{"compound": "zinc-blende Si0.5Ge0.5", "system": "Se_Si defect, ordered compound, not a random alloy, M_tot(q = +2) = 0 μB, M_tot(q = +1) = 1 μB", "method": "HISS", "remark": "such values missed their lab check", "vertical emission energy if radiative (electron capture at charge +2) [eV]": 0.67, "vertical photoionization energy (electron release from charge +1) [eV]": 0.73, "vertical emission energy if radiative (hole capture at charge +1) [eV]": 0.62, "vertical photoionization energy (hole release from charge +2) [eV]": 0.68}
{"compound": "diamond cubic Si", "space_group": "Fd-3m", "system": "Pt_Si-Sn_Si complex, spin-polarized, total moment 1 μB at charge state +1 and 0 μB at charge state 0", "method": "HSE06 hybrid DFT", "remark": "the spin is unsure; such energies were too low in their lab check", "vertical emission energy if radiative (electron capture at charge +1) [eV]": 0.64, "vertical photoionization energy (electron release from charge 0) [eV]": 0.94, "vertical emission energy if radiative (hole capture at charge 0) [eV]": 0.19, "vertical photoionization energy (hole release from charge +1) [eV]": 0.50}
{"compound": "m-ZrO2", "system": "Al_Zr defect, spin-polarized, total moment 2 μB at charge state +1 and 1 μB at charge state 0", "method": "HSE06 hybrid DFT", "remark": "the same atoms are lower as another defect; such energies were too low in their lab check", "vertical emission energy if radiative (electron capture at charge +1) [eV]": 3.54}
{"compound": "zincite (ZnO)", "system": "v_O-v_O complex, spin-polarized, total moment 1 μB at charge state +3 and 0 μB at charge state +2", "method": "HISS", "remark": "one charge is never the lowest (negative U); the pair isn't bound at some charges; such values missed their lab check", "vertical emission energy if radiative (electron capture at charge +3) [eV]": 1.22, "vertical photoionization energy (hole release from charge +3) [eV]": 2.24}
{"compound": "wurtzite GaN", "space_group": "P63mc", "system": "As on N's site next to a vacancy of Ga, net spin 0 μB at charge -1 and 1 μB at charge -2", "method": "HISS", "remark": "the same atoms are lower as another defect; a lower electronic state was found; one charge is never the lowest (negative U); such values missed their lab check", "vertical emission energy if radiative (electron capture at charge -1) [eV]": 0.20, "vertical photoionization energy (electron release from charge -2) [eV]": 2.09, "vertical emission energy if radiative (hole capture at charge -2) [eV]": 1.97, "vertical photoionization energy (hole release from charge -1) [eV]": 3.86}
{"compound": "m-HfO2", "system": "F_O-v_O complex, O sites: CN = 4 to Hf, d_avg = 2.20 Å, and CN = 3 to Hf, d_avg = 2.08 Å, M = 1 μB (q = +2), 0 μB (q = +1), metastable at q = +2", "method": "DD-r2SCAN", "remark": "the pair isn't bound at some charges; the host also self-traps holes; such values missed their lab check", "vertical emission energy if radiative (hole capture at charge +1) [eV]": 2.90, "vertical photoionization energy (hole release from charge +2) [eV]": 4.95}
{"compound": "2H-AlN", "system": "v_Al defect, spin state with total moment 1 μB for defect charge -2 and 0 μB for defect charge -3, metastable form of the defect at charge -2", "method": "HSE06 hybrid DFT", "remark": "such energies were too low in their lab check", "vertical emission energy if radiative (electron capture at charge -2) [eV]": 1.96, "vertical photoionization energy (electron release from charge -3) [eV]": 3.44, "vertical emission energy if radiative (hole capture at charge -3) [eV]": 2.15, "vertical photoionization energy (hole release from charge -2) [eV]": 3.63}
{"compound": "beta-Ga2O3", "space_group": "C2/m", "system": "Ag_Ga defect, gallium site having 6 oxygen neighbours, mean distance 2.00 Å, excess of spin-up over spin-down worth 1 μB at charge +1 and 2 μB at charge 0", "method": "DD-r2SCAN", "remark": "the host also self-traps holes; such values missed their lab check", "vertical emission energy if radiative (hole capture at charge 0) [eV]": 0.52, "vertical photoionization energy (hole release from charge +1) [eV]": 2.57}
{"compound": "4H-SiC", "space_group": "P63mc", "system": "Os on Si's site, on the quasi-cubic site of Si, net spin 2 μB at charge +2 and 1 μB at charge +1", "method": "HSE06 hybrid DFT", "remark": "such energies were too low in their lab check", "vertical emission energy if radiative (electron capture at charge +2) [eV]": 2.56, "vertical photoionization energy (electron release from charge +1) [eV]": 3.07, "vertical emission energy if radiative (hole capture at charge +1) [eV]": 0.07, "vertical photoionization energy (hole release from charge +2) [eV]": 0.58}
{"compound": "beta-Si3N4", "space_group": "P6_3/m", "system": "Ti_Si defect, spin-polarized, total moment 0 μB at charge state 0 and 1 μB at charge state -1", "method": "HSE06 hybrid DFT", "remark": "such energies were too low in their lab check", "vertical emission energy if radiative (electron capture at charge 0) [eV]": 1.42, "vertical photoionization energy (electron release from charge -1) [eV]": 2.96, "vertical emission energy if radiative (hole capture at charge -1) [eV]": 2.80, "vertical photoionization energy (hole release from charge 0) [eV]": 4.34}
{"compound": "α-quartz SiO2", "space_group": "P3221", "system": "Pd on Si's site, net spin 2 μB at charge 0 and 1 μB at charge -1, in a metastable form at charge -1", "method": "HSE06 hybrid DFT", "remark": "the spin is unsure; a lower state was found; such energies were too low in their lab check", "vertical emission energy if radiative (electron capture at charge 0) [eV]": 3.74, "vertical photoionization energy (electron release from charge -1) [eV]": 5.99, "vertical emission energy if radiative (hole capture at charge -1) [eV]": 1.83, "vertical photoionization energy (hole release from charge 0) [eV]": 4.08}
{"compound": "α-Al2O3", "space_group": "R-3c", "system": "Pd_Al defect, spin-polarized, total moment 0 μB at charge state +1 and 1 μB at charge state 0", "method": "HSE06 hybrid DFT", "remark": "such energies were too low in their lab check", "vertical emission energy if radiative (electron capture at charge +1) [eV]": 3.77, "vertical photoionization energy (electron release from charge 0) [eV]": 6.49, "vertical emission energy if radiative (hole capture at charge 0) [eV]": 1.63, "vertical photoionization energy (hole release from charge +1) [eV]": 4.34}
{"compound": "InGaZnO4", "space_group": "P2/m", "system": "v_In defect, ordered cation arrangement, at the In site with 6 O nearest neighbours, mean distance 2.19 Å, net magnetization 2 μB in charge state -1 and 1 μB in charge state -2", "method": "DD-r2SCAN", "remark": "one charge is never the lowest (negative U); such values missed their lab check", "vertical emission energy if radiative (electron capture at charge -1) [eV]": 0.81, "vertical photoionization energy (electron release from charge -2) [eV]": 3.28, "vertical emission energy if radiative (hole capture at charge -2) [eV]": 0.80, "vertical photoionization energy (hole release from charge -1) [eV]": 3.27}
{"compound": "ordered Hf0.5Zr0.5O2", "space_group": "Pc", "system": "Pt_Hf defect, spin-polarized, total moment 1 μB at charge state -5 and 0 μB at charge state -6", "method": "DD-r2SCAN", "remark": "it has rearranged away from the named sites; one charge is never the lowest (negative U); an unsure charge correction; such values missed their lab check", "vertical emission energy if radiative (electron capture at charge -5) [eV]": 0.61, "vertical photoionization energy (electron release from charge -6) [eV]": 2.78}
{"compound": "cubic In2O3", "system": "v_In defect, indium site having 6 oxygen neighbours, mean distance 2.19 Å, excess of spin-up over spin-down worth 1 μB at charge 0 and 0 μB at charge -1", "method": "HISS", "remark": "one charge is never the lowest (negative U); the host also self-traps holes; such values missed their lab check", "vertical emission energy if radiative (hole capture at charge -1) [eV]": 1.01}
{"compound": "C", "space_group": "Fd-3m", "system": "Hf on C's site, net spin 1 μB at charge +1 and 0 μB at charge 0", "method": "HSE06 hybrid DFT", "remark": "such energies were too low in their lab check", "vertical emission energy if radiative (electron capture at charge +1) [eV]": 4.45, "vertical photoionization energy (electron release from charge 0) [eV]": 5.06, "vertical emission energy if radiative (hole capture at charge 0) [eV]": 0.23, "vertical photoionization energy (hole release from charge +1) [eV]": 0.84}
{"compound": "Ge-I", "system": "Zn_i defect, spin-polarized, total moment 1 μB at charge state +1 and 0 μB at charge state 0", "method": "HSE06 hybrid DFT", "remark": "such energies were too low in their lab check", "vertical emission energy if radiative (electron capture at charge +1) [eV]": 0.34, "vertical photoionization energy (electron release from charge 0) [eV]": 0.36, "vertical emission energy if radiative (hole capture at charge 0) [eV]": 0.43, "vertical photoionization energy (hole release from charge +1) [eV]": 0.45}